## amorphous-phase HfSiO4, reaction Si-O + H2S → Si-SH + H-O of one molecule with one Si-O bond, at the transition state, for one typical 1.66 Å Si–O bond, with the attacked Si bonded to 4 O and the leaving O to 1 Si and 2 Hf at 100° and 101° to the bond
r2SCAN+rVV10 results
remark: a learned potential made the glass; leaves out any barrier to the bond's final parting; a higher saddle may lie on the way
attacked-Si Bader charge: 3.14 e
atoms-in-molecules (AIM) net charge of the leaving oxygen: -1.43 e
q_Bader(S of the molecule): -0.49 e
atoms-in-molecules (AIM) net charge of the transferred hydrogen: 0.57 e

## SiCO glass without hydrogen (carbon content 9 at.%, represented by Si42C10O64), reaction Si-O + H2S → Si-SH + H-O of one molecule with one Si-O bond, at one 1.67 Å bond picked for a low transition state and for a low product, with the attacked Si bonded to 4 O, and the leaving O to 2 Si at an angle of 133° to the bond, before the molecule comes
r2SCAN+rVV10 results
remark: the glass is a bond-switching model
attacked-Si Bader charge: 3.26 e
atoms-in-molecules (AIM) net charge of the leaving oxygen: -1.61 e